- Ta2Nb5MoAsP7 [P1, No. 1], two widely spaced dopants: r2SCAN meta-GGA closest separation of the Mo atom pair 6.098 angstrom